| Compound | Case | Theory | Remark | Result |
|---|---|---|---|---|
| SiCl₄* → SiCl₃* + Cl* on the Ni-terminated (100) surface of δ-Ni₂Si (b < a < c setting) with 3.8 SiCl/nm² preadsorbed | surface cell area 1.05 nm² | harmonic transition-state theory on RPBE//rev-vdW-DF2 | any barrier to entering the layer is left out; the saddle is mainly another motion than the bond's breaking | common logarithm of the reaction probability per surface collision from the gas phase at 300 °C, layer blocking not included -13.5 |
| amorphous In-Ga-Zn oxide (In:Ga:Zn = 1:2:1) | H atom (of a hydroxyl; nearest O at 0.967 and 2.52 Å; its O has Zn at 1.93 Å (which has 6 O), Zn at 2.02 Å (5 O)) at interstitial H (charge -1; as a hydroxyl; nearest metals Zn at 2.3 Å, Zn at 2.4 Å, Zn at 2.6 Å, Ga at 2.8 Å and Ga at 3.5 Å) | LAK on r2SCAN geometries | such values missed their lab check, which had only other elements; a learned potential made the glass; metals trap two of the electrons, and in HSE06 such forms are almost never as stable as charge +1; includes a lasting rearrangement of the glass | ²H quadrupole coupling constant C_Q 0.301 MHz; electric field gradient asymmetry parameter 0.06 |
| reaction MoCp(NO)* → Mo(Cp)* + NO* on Mo(110) | - | harmonic transition-state theory on RPBE//rev-vdW-DF2 | an adsorbate's ring lies on the surface, and has nearly left its metal; only an estimate, as no saddle converged | common logarithm of the rate constant of the back reaction in s⁻¹ per site, at 300 °C and unit coverages 10.4 |
| the gas-phase protolysis RuCl2(CO)3 + N2H4 → Ru(NH2NH)Cl(CO)3 + HCl | - | PW6B95-D3(BJ)//ωB97X-D3(BJ) | the same calculation in ωB97M-V missed its lab check on activation energies | 298 K enthalpy of the transition structure for elementary step 2 of 2 on the singlet PES relative to infinitely separated reactants -47.0 kJ/mol |
| reaction 1/2 [ScCl3]2(g) + 4 SiH3N(CH3)2(g) → ScSi(s) + 4 CH3NCH2(g) + 3 SiH3Cl(g) + 7/2 H2(g) | - | rev-vdW-DF2 | this method missed its lab check, putting depositions too far uphill | ΔE_elec of reaction 7.06 eV; thermodynamic driving force as ΔG of reaction at 200 °C, each gas at 1 bar 2.57 eV; thermodynamic driving force as ΔG of reaction at 300 °C, each gas at 1 bar 1.80 eV; thermodynamic driving force as ΔG of reaction at 400 °C, each gas at 1 bar 1.03 eV |
| (101) α-cristobalite SiO₂ bearing 4.9 OCH₃ groups per nm² | etch step (*O)3Si(OCH3) + HF(g) + NH3(g) → (*O)3SiF + CH3OH(g) + NH3(g) (HF replacing OCH3, with NH3 as the proton's relay), 1.63 nm² surface cell | HSE06-D3(BJ)//r2SCAN+rVV10 with a ωB97M-V cluster correction | not checked against measurements | simultaneous adsorption energy of both reactant molecules (below zero when bound) -0.98 eV; energy of the separated products relative to the separated reactants -0.23 eV; ΔE_rxn from isolated reactants to adsorbed products (before desorption) -0.98 eV; ΔE_des for removal of both gas-phase products 0.74 eV |
| initially bare TiN(100), with N replaced by 2 O at 11.2 per nm² | recoil ejection of TiO from the surface, whole-group outward normal kick of TiO (shared ligands counted), surface bonds 4 Ti-O + 2 O-Ti, Ti depth 0.44 Å below the highest atom, 0.71 nm² cell at 0 K | PBEsol on r2SCAN geometries | not checked against measurements | E_removal (neutral TiO to infinite separation, unrelaxed) 11.41 eV |
| one Zr atom on a substrate-free InSe single layer with an isolated Se vacancy in the uppermost Se plane | relaxed adsorption configuration, approached from below | r2SCAN+rVV10 | this method missed its lab check | out-of-plane position relative to the sheet center plane -3.51 Å |
| bare hexagonal La2O3(0001) | reaction LaCl3* + PMe3(g) → LaCl3(PMe3)* at a top La atom (originally bonded to 6 O), 1.20 nm² cell | rev-vdW-DF2//r2SCAN+rVV10 | not checked against measurements; a state may be metastable | ΔE of ligand uptake -0.39 eV |
| the second intermediate in the aqueous cleavage of the Si-C bond of Si(OH)3-CH2SiH3 (a cluster model of SiC or SiCO) by HF | 6 further explicit waters, etchant at 1 mol/L, dissociative path; at this point: with the bond broken and nothing in its place | ωB97M-V/SMD//B3LYP-D4 | - | IAO atomic charge at the Si centre 1.87 e; charge of the departing C atom in the intrinsic atomic orbital basis -0.89 e |
| bare Si(100) p(2×2) surface with tilted dimers | C atom (bonded to H and 2 C, and to Si of the surface; one of 2 alike) of intact adsorbed phenol, adsorbate coverage of 0.85 per nm² | HSE06 ΔSCF on r2SCAN+rVV10 geometries | - | C 1s binding energy (referenced to the vacuum level of the adsorbate-free surface, calibrated to one measured line) 289.39 eV |
| pristine amorphous InGaZnO₄ surface | one impact of a neutral 5 eV Cl atom, normal impact, aimed 0.1 Å from the top In atom, perpendicular distances of the path 1.69 Å to O level with the top and 0.10 Å to In 1.2 Å below the top, slab temperature 0 K | r2SCAN molecular dynamics | one trajectory, not a mean; a learned potential made the glass | maximum recoil energy E_r,max of Zn slab atoms 0.10 eV |
| solid Cr(C12H13)2 (C12H13 has SMILES Cc1cc2c(C)ccc(C)[c-]2c1) | molecular crystal, SG P21/c, 6 f.u./primitive cell | rev-vdW-DF2 | this method missed its lab check on differences between like compounds; this functional's sublimation energies depend on the pseudopotentials | sublimation energy excluding zero-point and thermal contributions 130.1 kJ/mol; estimated sublimation enthalpy ΔH_sub at 298 K (static ΔE_sub − 2RT) 125.1 kJ/mol; energy cost of breaking up the lattice into free molecules without geometry relaxation 134.2 kJ/mol; intramolecular energy change on going from the crystal conformation to the relaxed gas-phase conformation -4.1 kJ/mol |
| transition state of the gas-phase reaction CoCp(CO) + Si(OH)3(Si(OH)3) → Co(Si(OH)3)2Cp(CO) | singlet path; second reactant: a molecular model of an oxygen vacancy, which is an Si-Si bond; surface modeled: silica | ωB97X-D3(BJ) | another of the model's groups binds in the highest saddle, which may lie too low; spin-contaminated | absolute value of the imaginary frequency 126 cm⁻¹; r(Co–O) for the extra bond linking the two reactants 2.31 Å; Mayer bond order (MBO) of the additional Co–O bond linking the reactants 0.24; sum of Hirshfeld charges on the atoms of the first reactant -0.03 e; absolute net spin population of the first-reactant fragment 0.10 |
| Si₀.₇₅Ge₀.₂₅(110)/SiO₂ interface with Si₀.₇₅Ge₀.₂₅ pseudomorphically strained to Si | Si dangling bond (backed by three Si, a centre of the Pb family) near the interface, 0.7 Å into the Si0.75Ge0.25 from interface 2, total charge -1, reaction: Si-H → H in one of that atom's back bonds | HISS | one path at one site in one model; the end is hardly a minimum; a carrier stays in the bands, so the reacting atoms have another charge; the same calculation in HSE06 missed its lab check | reverse barrier 0.01 eV; energy change of the reaction (products minus reactants) 2.14 eV |
| non-crystalline In-Zn oxide of metal composition In:Zn = 5:1 | O atom (bonded to 2 In and 2 Zn at 2.00 to 2.26 Å), undefected host, quenched structure no. 4 | LAK on r2SCAN geometries | such values missed their lab check; a learned potential made the glass | NQCC C_Q for ¹⁷O -1.72 MHz |